At the AM05 level, a Fe substitutional on Rh (Fe_Rh) in RhAl3 (space group No. 136) (1 in 8) shows a density of states within about 0.4 eV of the Fermi level of 0.272 states/eV per atom.
At the PBEsol level, an ordered Cd0.8Zn0.2S(11-20) slab (space group No. 160) (8.1 Å film) shows an ionization potential of 6.0 eV.
At the PBEsol+DMFT level, the (100) surface of TiVS3 (space group P21/m) (11.4 Å film) shows a largest lasting moment of a d shell in the paramagnet of 1.279 μB, a largest instantaneous moment of a d shell of 2.092 μB and a mass enhancement of the quasiparticles of 2.352.
At the mBEEF level, a neutral Fe antisite on the Ge site (Fe_Ge) in Mn4FeGe3 (space group No. 162) (32-atom cell, from the pure elements) (remark: doubtful: it includes the strain energy of another functional's geometry) shows a defect formation energy of 1.0 eV.
According to HSE06, Na2PbGeCl6 (space group R3) has a calculated band gap of 4.6 eV.
According to PBEsol, rubidium pentafluoroantimonate (space group No. 63) has a volume of 19 Å³ per atom.
According to LDA, a Pb substitutional on Na (Pb_Na) in K3NaCu2As2 (space group No. 6) (1 in 4) (remark: doubtful) has a calculated widest gap near the Fermi level of 0.423 eV.
At the r2SCAN+D3(BJ) level, a 2D sheet of NbSe2Br2 (space group No. 12) (1 layer) shows a cleavage energy of 0.3 J/m².